Computed values

[PET-OMat-S (machine-learned potential)] Pb3ZrTi2O9 (lead zirconium titanium oxide) (Pmm2), under biaxial strain of -0.8% in the (001) plane: total energy per atom referenced to zero strain = 0.513 meV per atom, mean in-plane stress σ_∥ (positive = tensile) = -0.721 GPa
[GFN1-xTB (tight binding)] GaB3N2As2 (R3m): volume per atom = 11.3 Å3/atom